- MgAg2Zn3 in P6/mmm: hybrid DFT (HSE06) formation enthalpy -0.1 eV atom⁻¹
- Ca2RhAuN in P4/mmm: hybrid DFT (HSE06) formation enthalpy -0.7 eV atom⁻¹
- BaCaLa2Ir in P4/mmm: DFT (r2SCAN) formation enthalpy -0.4 eV atom⁻¹
- InTi<sub>3</sub>N in Pm-3m, cubic: DFT (r2SCAN) formation enthalpy -1.0 eV atom⁻¹
- InPS3 in Cmc21: r2SCAN+D3(BJ) formation enthalpy -0.4 eV atom⁻¹
- CrInO<sub>2</sub> in R-3m, rhombohedral: hybrid DFT (HSE06) formation enthalpy -1.8 eV atom⁻¹
- Cs<sub>3</sub>SbF<sub>6</sub> in R3, rhombohedral: DFT (r2SCAN) formation enthalpy -2.8 eV atom⁻¹
- NbTe in P6<sub>3</sub>/mmc, hexagonal: PET-MAD-S 1.6 (machine-learned potential) formation enthalpy -0.2 eV atom⁻¹